1. ordered Sn$_{0.5}$Ge$_{0.25}$Si$_{0.25}$ (space group P3m1, no. 156): r²SCAN lowest optical phonon frequency at Γ (imaginary shown as negative) 33.19 cm^-1
2. CoGaF$_6$ (space group R$\bar{3}$, no. 148): PBEsol lowest optical phonon frequency at Γ (imaginary shown as negative) 123.1 cm^-1
3. Cu2HgSiSe4 (space group I-42m), -1.5% biaxial strain in the (001) plane: r²SCAN lowest optical phonon frequency at Γ (imaginary shown as negative) 35.34 cm^-1
4. Ge7Sn3 (space group Imm2): PET-MAD-S 1.6 (machine-learned potential) lowest optical phonon frequency at Γ (imaginary shown as negative) 44.24 cm^-1
5. GaY$_4$As$_5$ (space group Imm2, no. 44): PET-OMat-S (machine-learned potential) lowest optical phonon frequency at Γ (imaginary shown as negative) 29.27 cm^-1
6. CuIn2PSe2 (space group I-4m2): PBEsol lowest optical phonon frequency at Γ (imaginary shown as negative) 48.88 cm^-1, directionally averaged lattice thermal conductivity κ$_L$ at 300 K 11.18 W m⁻¹ K⁻¹, phonon thermal conductivity perpendicular to the c-axis at 300 K 11.91 W m⁻¹ K⁻¹, lattice thermal conductivity (κ$_{xx}$ + κ$_{yy}$ + κ$_{zz}$)/3 at 300 K with one isotope per element 11.27 W m⁻¹ K⁻¹
7. ThCr2Si2-type Co$_2$SrSi$_2$ (space group I4/mmm, no. 139): HSE06 lowest optical phonon frequency at Γ (imaginary shown as negative) 154.6 cm^-1
8. H$_2$InBr$_5$ (space group P1, no. 1): rVV10 lowest optical phonon frequency at Γ (imaginary shown as negative) 36.83 cm^-1
9. γ′-AlNi$_3$ (space group Pm$\bar{3}$m, no. 221): MACE-MPA-0 (machine-learned potential) lowest optical phonon frequency at Γ (imaginary shown as negative) 180.8 cm^-1
10. Ru2Co3Ag (space group P4/mmm): r²SCAN lowest optical phonon frequency at Γ (imaginary shown as negative) 82.53 cm^-1
11. ZnCu$_2$I$_4$ (space group I$\bar{4}$2m, no. 121): r²SCAN lowest optical phonon frequency at Γ (imaginary shown as negative) 50.88 cm^-1, ⟨ε$_∞$⟩ 5.010, polarization-averaged long-wavelength refractive index 2.238, birefringence (n$_e$ − n$_o$) 0.016
12. RuFe$_2$Nb$_9$ (space group C2/m, no. 12), +2% biaxial strain in the (001) plane, other dimensions held: SevenNet-0 (machine-learned potential) lowest optical phonon frequency at Γ (imaginary shown as negative) 24.13 cm^-1
13. Ga$_2$BaTe$_4$ (space group Cccm, no. 66): PET-OMat-S (machine-learned potential) lowest optical phonon frequency at Γ (imaginary shown as negative) 27.89 cm^-1
14. gamma''-NbNi3 (space group I4/mmm), -1% uniaxial strain along [001]: HSE06 lowest optical phonon frequency at Γ (imaginary shown as negative) 188.8 cm^-1
15. Hg$_6$CdS$_7$ (space group R3m, no. 160): PET-MAD-S 1.6 (machine-learned potential) lowest optical phonon frequency at Γ (imaginary shown as negative) 13.55 cm^-1
16. AuNb$_4$ (space group I4/m, no. 87): PET-OMAD-S (machine-learned potential) lowest optical phonon frequency at Γ (imaginary shown as negative) 101.3 cm^-1
17. AuZn3 (space group Pm-3m): HISS lowest optical phonon frequency at Γ (imaginary shown as negative) 86.40 cm^-1
18. Ni$_2$FeMgC (space group P4/mmm, no. 123), -1% uniaxial strain along [100]: r²SCAN (remark: doubtful) lowest optical phonon frequency at Γ (imaginary shown as negative) 141.2 cm^-1
19. BaZnGa2Al (space group I-4m2), -1% uniaxial strain along [001]: PET-MAD-S 1.6 (machine-learned potential) lowest optical phonon frequency at Γ (imaginary shown as negative) 62.48 cm^-1
20. HfScZn2 (space group Fm-3m), on the lattice of HfTiZn2: r²SCAN lowest optical phonon frequency at Γ (imaginary shown as negative) 164.0 cm^-1, electron-phonon coupling constant λ 0.290, electron mean free path (EMFP) at 300 K 4.475 nm
21. PdCaGe (space group P6$_3$/mmc, no. 194): PBEsol lowest optical phonon frequency at Γ (imaginary shown as negative) 47.60 cm^-1
22. cubic FeCaO$_3$, on the lattice of SrFeO3: HSE06 lowest optical phonon frequency at Γ (imaginary shown as negative) 47.37 cm^-1
23. Ga$_2$PdAgTi$_2$ (space group P$\bar{6}$m2, no. 187), at 12 GPa: r²SCAN lowest optical phonon frequency at Γ (imaginary shown as negative) 83.76 cm^-1
24. zinc-blende InSb (space group F-43m), +2% uniaxial strain along [110], other dimensions held: r²SCAN lowest optical phonon frequency at Γ (imaginary shown as negative) 167.8 cm^-1